DFT results

| Formula | Symmetry | Case | Method | Remark | Result |
|---|---|---|---|---|---|
| polar orthorhombic (Pca21) HfO2 with Ca on 3.12% of the cation sites and compensating vacancies on 1.56% of the O sites | - | ε = +1% (biaxial), (111) film, Hf31CaO63 SQS supercell, uniform P reversal, oxygen moving across the cation planes via a Pbcm structure | r2SCAN | not checked against measurements | energy barrier to polarisation reversal, ΔE_b 178.7 meV per formula unit; ΔE(reversed − initial), same dopant site occupancy -0.7 meV per formula unit; spontaneous polarisation along c, taken as half the switched charge 69.1 μC/cm² |
| amorphous SiO2 with 4.1 OH/nm² | - | band of the O-H stretch of weakly hydrogen-bonded OH bonded to Si (2 modes per cell) at the reacting site before the step O-H* + O-HfCl3* → (O)2HfCl2* + HCl (earlier: HfCl4 binds at O-H and loses Cl as HCl), slab model with a cell area of 1.5 nm² | r2SCAN+rVV10 | such values missed their lab check in r2SCAN+rVV10; one small patch, and a learned potential made the glass | intensity-weighted mean harmonic frequency 3728 cm^-1; harmonic frequency with H replaced by D 2715 cm^-1 |
| amorphous TiO2 with 4.1 OH per nm² | - | reaction O-H* + Hf(NMe2)4 → O-Hf(NMe2)3* + HNMe2 (Hf(NMe2)4 = tetrakis(dimethylamido)hafnium) at a full inhibitor layer of butanethiol (bound by BuSH + OH* → C4H9S* + H2O; 2.7 per nm²), 1.46 nm² cell | r2SCAN+rVV10 | not checked against measurements; a surface atom is drawn up, over an unknown barrier; one patch of a glass that a learned potential made | energy of the adsorbed products relative to the separated reactants -1.96 eV; net reaction energy with reactants and products at infinite separation -1.05 eV |
| surface reaction C5H5* + O* → cyclo[CCHCHCHCH]* + OH* over Co(0001) | - | - | optB88-vdW//rev-vdW-DF2 | not checked against measurements | energy change of the surface reaction, each species adsorbed on its own 0.95 eV |
| RuSi | Pm-3m | one Cl atom captured by the Si monovacancy, Cl adjacent to 8 Ru and 6 Si, including the cost of creating the Si vacancy, relative to gas-phase Cl2 and pure silicon | RPBE on rescaled r2SCAN geometries | not checked against measurements | heat of solution without zero-point correction 4.17 eV; energy of dissolution (r2SCAN ZPVE included) 4.19 eV |
| CH3NHC* → CH2NHC* + H* on the Si-terminated CoSi2(111) surface | - | - | harmonic transition-state theory on RPBE//rev-vdW-DF2 | - | log10 of the rate constant of the forward reaction in s⁻¹ at 200 °C -5.3; log10 of the rate constant of the forward reaction in s⁻¹ at 300 °C -2.3; log10 of the rate constant of the forward reaction in s⁻¹ at 400 °C -0.2; log10 of the reverse rate constant in s⁻¹ at 300 °C, per site at unit coverages 0.4 |
| H-terminated 4H-SiC(0001) (one H per surface Si atom) | - | band of the Si-H stretch of SiH bonded to three C (4 modes per cell) at the reacting site before the step Si-H* + SiMe3(NMe2) → Si-SiMe3* + HNMe2, slab model with a cell area of 1.0 nm² | PBEsol | not checked against measurements | IR intensity per cell from the dynamic dipole normal to the surface 50 km/mol |
| AlN | - | substitutional Pd impurity at the Al site, ground-state structure at each charge state q | DD-r2SCAN | not checked against measurements | donor level (+1/0) above E_v 1.50 eV; shift per unit pressure of the (+1/0) defect level measured from the valence band edge, E_T − E_V 11 meV/GPa; rate of change with pressure of E_C − E_T for the (+1/0) level 32 meV/GPa |
| gas-phase dissociative electron attachment e⁻ + Hdmap → CH2NMe2⁻ + CH3CHOH | - | parent molecule: 1-dimethylamino-2-propanol | CCSD(T)//ωB97X-D3(BJ) | not checked against measurements | thermodynamic energy threshold E_thr at 0 K 3.65 eV |
| fcc Cu(110) with one surface Cu vacancy per cell | - | 108 Å² surface cell | PBEsol + Boltzmann transport | the same calculation in r2SCAN missed its lab check | diffusivity of surface scattering, 1 - p (0 if perfectly specular) 0.172; thickness-normalized surface resistivity contribution, Δρ·t per surface, thick film, current-direction average 2.26 μΩ cm nm; thickness-normalised excess resistivity Δρ·d for one surface of a thick film, current in the [1-10] direction 1.45 μΩ cm nm; thickness-normalised excess resistivity Δρ·d for one surface of a thick film, current in the [001] direction 3.06 μΩ cm nm; σ_diff per defect 6.5 Å²; resistivity-thickness product increment from surface defects, per unit areal density (1 nm⁻²), referenced to the clean surface 0.86 μΩ cm nm |
| gaseous Sr(C5Me5)⁻ | - | anion of: (pentamethylcyclopentadienyl)strontium | ωB97M-V//ωB97X-D3(BJ) | - | GS spin multiplicity 1 |
| amorphous phase of InGaZnO4 (3 K/ps quench) | - | Ga atom (bonded to 4 O at 1.82 to 1.91 Å), pristine structure from quench run 7 | HSE06 on r2SCAN geometries | such values missed their lab check; a learned potential made the glass | nuclear quadrupole coupling constant C_Q of ⁷¹Ga 14.5 MHz |
| hydroxylated monoclinic HfO2(-111), with 2.3 terminal OH and 2.3 bridging OH per nm² | - | Si atom (in SiH3; bonded to 3 H, and to 2 O of the surface) of reacted SiH3Cl (split into SiH3 (on Hf and O) and Cl (on Hf)), coverage 0.76 per nm² | PBEsol ΔSCF on r2SCAN+rVV10 geometries | its lab check passed, but had no case like this; other products may be lower | Si 2p3/2 core ionization energy (relative to the vacuum level of the surface with no adsorbate, calibrated using one experimental peak) 106.48 eV |
| two-atom system of uncharged H and Rb in free space | - | lowest-lying state found, measured from the free-atom dissociation limit | scalar-relativistic Hartree-Fock | not checked against measurements | interatomic potential energy U(r) at r = 0.25 Å 486.0 eV; interatomic potential energy U(r) at r = 0.3 Å 330.3 eV; interatomic potential energy U(r) at r = 0.35 Å 237.7 eV; interatomic potential energy U(r) at r = 0.4 Å 177.7 eV; interatomic potential energy U(r) at r = 0.45 Å 135.8 eV; interatomic potential energy U(r) at r = 0.5 Å 105.1 eV |
| an extra Mg atom in amorphous Zr2Al2O7 | - | charge +2, mean over cells' lowest sites | r2SCAN | a learned potential made the glass | QTAIM charge of Mg 1.75 e; total spin magnetic moment 0 μ_B |
| C2(ads) → 2 C(ads) on Rh(211) | - | - | RPBE//rev-vdW-DF2 | - | transition-state energy relative to the adsorbed reactant 1.40 eV |